1. alpha-aluminum(III) oxide in R3̄c, C–F complex (C_{Al}–F_{O}), charge 0, atom: F with 3 Al at 1.84 to 2.09 Å, part of the defect: PBEsol ΔSCF on r2SCAN geometries (remark: such values missed their lab check, which had only other elements) core-level F 1s binding-energy shift (relative to F on O's site at charge +1) -0.70 eV